Computed values

CuCrAsBr (R3m), (11-20) surface, 5.6 Å film; PBE; γ_surf 0.28 J m-2
GaRhLi2(110) surface (F-43m), film thickness 8.4 Å; PBEsol; γ_surf 1.18 J m-2
Cr2VO6(001) surface (P4_2/mnm), film thickness 4.3 Å; RPBE (remark: doubtful: it includes the strain energy of another functional's geometry); γ_surf 1.57 J m-2
Al3Ga2Sb5(11-20) surface (Cm), film thickness 8.7 Å; MS2 (remark: doubtful: it includes the strain energy of another functional's geometry); γ_surf 0.64 J m-2
In2Ni3Sb2(001) surface (C2/m), film thickness 15.4 Å; PBE; γ_surf 0.83 J m-2
SnAgAu2(110) surface (Cmcm), film thickness 10.2 Å; PBEsol; γ_surf 0.88 J m-2
L12 Zn3Ti(111) surface, film thickness 8.9 Å; PBEsol; γ_surf 1.62 J m-2
MgPb (P4/mmm), (110) surface, 13.1 Å film; LDA; γ_surf 0.58 J m-2
PbTe(010) surface (P6_3/mmc), film thickness 3.9 Å; PBEsol; γ_surf 0.45 J m-2
Pb2SSe(100) surface (P4/nmm), film thickness 4.3 Å; PET-OMAD-S (machine-learned potential); γ_surf 0.26 J m-2
Ti2CrN3 (Immm), (001) surface, 17.5 Å film; r2SCAN (remark: doubtful: it includes the strain energy of another functional's geometry); γ_surf 2.74 J m-2
TaC(110) surface (F-43m), film thickness 13.6 Å; r2SCAN; γ_surf 2.38 J m-2; vs experiment: TaC (phase not stated): mean surface energy = 1.29 J/m² (1373 K)
NbScSi4(010) surface (Amm2), film thickness 3.6 Å; PBE; γ_surf 1.77 J m-2
Pd2GeSi (Pmn21), (100) surface, 3.5 Å film; PBE (remark: doubtful: it includes the strain energy of another functional's geometry); γ_surf 1.09 J m-2
4H-ZnS (P63mc), (11-20) surface, 7.6 Å film; PBEsol; γ_surf 0.50 J m-2
ScZrGa2 (Pmmm), (110) surface, 4.8 Å film; PET-OMat-S (machine-learned potential); γ_surf 1.23 J m-2
Al (Fm-3m), (001) surface, 10.1 Å film; RPBE; γ_surf 0.89 J m-2; vs experiment: Al (Fm-3m): mean surface energy = 0.98 J/m² (solid-vapor surface)
YSc2N3 (I4/mmm), (110) surface, 9.3 Å film; PBE (remark: doubtful: it includes the strain energy of another functional's geometry); γ_surf 0.91 J m-2
SnGeO4(100) surface (Cmmm), film thickness 6.5 Å; PET-OMat-S+D3(BJ) (machine-learned potential); γ_surf 1.13 J m-2
Hf4CN2(100) surface (I4/mmm), film thickness 6.7 Å; r2SCAN (remark: doubtful: it includes the strain energy of another functional's geometry); γ_surf 1.71 J m-2
galena (PbS) (Fm-3m), (110) surface, 6.4 Å film; PW91 (remark: doubtful: it includes the strain energy of another functional's geometry); γ_surf 0.58 J m-2
FeNi(10-10) surface (R-3m), film thickness 5.1 Å; LDA (remark: doubtful: it includes the strain energy of another functional's geometry); γ_surf 3.13 J m-2
MnBe2(10-10) surface (P6_3/mmc), film thickness 10.7 Å; PBE (remark: doubtful: it includes the strain energy of another functional's geometry); γ_surf 3.52 J m-2
Zr4CN(010) surface (Cmmm), film thickness 7.7 Å; PBE (remark: doubtful: it includes the strain energy of another functional's geometry); γ_surf 1.88 J m-2